First-principles data

When β-AuSe is calculated with HSE06 + spin-orbit coupling, the Seebeck coefficient α without doping (third most conductive axis, T = 300 K) is 188 μV K⁻¹, the Seebeck coefficient α without doping (third most conductive axis, T = 600 K) is 125 μV K⁻¹ and the Seebeck coefficient α without doping (third most conductive axis, T = 900 K) is 81 μV K⁻¹.

We ran HSE06 on Ca2SnTe3 in Immm and found that its ion-clamped dielectric constant is 10.4, its index of refraction is 3.22, its linear birefringence is 0.860, its reflectivity below the band gap is 0.277 and its electronic dipole polarizability is 34.9 Å³ per formula unit.

When GaNiBi<sub>2</sub>O<sub>6</sub> in R3 is calculated with r2SCAN+U, the specific heat at constant volume at 298 K is 0.321 J/g·K.

We ran r2SCAN on Co<sub>2</sub>TaB<sub>4</sub> in Immm and found that its pressure shift rate of the highest-frequency vibrational mode is 3.8 cm-1/GPa, its mode Grüneisen parameter γ of the highest optical phonon is 1.42, its lowest mode Grüneisen constant from 50 cm-1 upwards is 1.38 and its volumetric elastic modulus is 312 GPa.

When LiGeBO<sub>4</sub> in I-4 is calculated with r2SCAN (remark: without LO-TO splitting), the highest optical phonon frequency at Γ is 924 1/cm.

We ran HSE06 + spin-orbit coupling on CaSn5Se6 in C2/m and found that its S (undoped, highest-σ direction, 300 K) is 75 μV K⁻¹, its S (undoped, highest-σ direction, 600 K) is 58 μV K⁻¹, its S (undoped, highest-σ direction, 900 K) is 52 μV K⁻¹, its intrinsic thermopower along the second most conductive direction at 300 K is 73 μV K⁻¹, its intrinsic thermopower along the second most conductive direction at 600 K is 29 μV K⁻¹ and its intrinsic thermopower along the second most conductive direction at 900 K is 10 μV K⁻¹.

When electrons in HgCu<sub>2</sub>SiSeS<sub>3</sub> in Cm is calculated with r2SCAN + spin-orbit coupling (remark: The undoped crystal's own electrons and holes change the coefficient by 10 μV/K or more up to 10¹⁹ per cm³ at 900 K, and the second set's often at heavier doping and lower temperature too. Those values hang on the gap, and on giving electrons and holes the same relaxation time. r2SCAN usually makes a gap too narrow. HSE06 gives these bands a gap of 1.39 eV), the maximum S²σ/τ at 300 K for abs(S) ≥ 100 μV/K is 1.6 ×10¹⁰ W/(m K² s) and the maximum S²σ/τ at 600 K for abs(S) ≥ 100 μV/K is 10 ×10¹⁰ W/(m K² s).

When holes in MoK<sub>2</sub>O<sub>2</sub>S<sub>2</sub> in C2/c is calculated with r2SCAN + spin-orbit coupling, the S at carrier concentration 1e+18 cm⁻³ and T = 300 K is 654 μV K⁻¹, the S at carrier concentration 1e+19 cm⁻³ and T = 300 K is 456 μV K⁻¹, the S at carrier concentration 1e+20 cm⁻³ and T = 300 K is 258 μV K⁻¹ and the S at carrier concentration 1e+21 cm⁻³ and T = 300 K is 75 μV K⁻¹.

When WTeSe in C2/m is calculated with r2SCAN+rVV10, the DOS at the Fermi level (SOC included) is 0.23 per eV per atom.

We ran r2SCAN on LiNbO3-type ZnPbO<sub>3</sub> (calculated at 600 K) and found that its cubic anharmonicity of the forces at classical thermal amplitudes as a percentage of the harmonic term is 25, its % of heat-carrying phonon scattering from 4ph processes is 17 and its wave-like tunneling share of κ<sub>L</sub> in percent is 18.

We ran r2SCAN on Co<sub>3</sub>Fe in Fm-3m and found that its root-mean-square displacement of Fe along one axis at 298 K is 0.065 angstrom and its root-mean-square displacement of Co along one axis at 298 K is 0.065 angstrom.

We ran r2SCAN on monoclinic LaPO<sub>4</sub> and found that its root-mean-square displacement of La along one axis at 298 K is 0.071 angstrom, its root-mean-square displacement of P along one axis at 298 K is 0.067 angstrom and its root-mean-square displacement of O along one axis at 298 K is 0.093 angstrom.

When electrons in Ba3In2O5Te in P4/mmm is calculated with HSE06 + spin-orbit coupling, the S at carrier concentration 1e+18 cm⁻³ and T = 900 K is -189 μV K⁻¹, the S at carrier concentration 1e+19 cm⁻³ and T = 900 K is -228 μV K⁻¹ and the S at carrier concentration 1e+20 cm⁻³ and T = 900 K is -95 μV K⁻¹.

We ran r2SCAN on SnSr<sub>3</sub>Se<sub>4</sub> in Pmm2 and found that its NLO coefficient d<sub>powder</sub> is 206 pm/V, its maximum SHG coefficient d for parallel pump and harmonic polarizations is 365 pm/V and its nonlinear optical Miller delta δ<sub>M</sub> is 0.745 pm/V.

When electrons in Ga<sub>2</sub>Se<sub>5</sub> in I4/m is calculated with HSE06 + spin-orbit coupling, the maximum S²σ/τ at 300 K is 19 ×10¹⁰ W/(m K² s), the maximum S²σ/τ at 600 K is 50 ×10¹⁰ W/(m K² s) and the maximum S²σ/τ at 900 K is 75 ×10¹⁰ W/(m K² s).

When Ti<sub>2</sub>Y<sub>2</sub>O<sub>5</sub>Se<sub>2</sub> in I4/mmm is calculated with r2SCAN, the average volume per atom is 16 A^3/atom.